{"compound": "monoclinic GaAl4BAs6", "space_group": "Cm", "method": "r2SCANh+SOC", "volume [Å³ per atom]": 21}
{"compound": "monoclinic YScIn2N4", "space_group": "C2/m", "system": "(001) in-plane biaxial strain of -1.2%", "method": "DFT (r2SCAN)", "volume [Å³ per atom]": 13}
{"compound": "1T-NbS2", "method": "rVV10", "volume [Å³ per atom]": 20}
{"compound": "monoclinic In2AlGaP2Sb2", "space_group": "Pm", "method": "revTPSS", "volume [Å³ per atom]": 27}
{"compound": "Mg6ZnAl", "space_group": "Pm-3", "method": "DFT (LDA)", "volume [Å³ per atom]": 19}
{"compound": "hexagonal ZrAgAl", "space_group": "P-6m2", "system": "+1.5% [0001] uniaxial strain", "method": "MACE-MPA-0 (machine-learned potential)", "volume [Å³ per atom]": 19}
{"compound": "tetragonal RhPdZnAl", "space_group": "P4mm", "system": "+1.5% [110] uniaxial strain", "method": "hybrid DFT (HSE06)", "volume [Å³ per atom]": 14}
{"compound": "monoclinic GeC2O4", "space_group": "C2/c", "method": "r2SCAN+rVV10", "volume [Å³ per atom]": 13}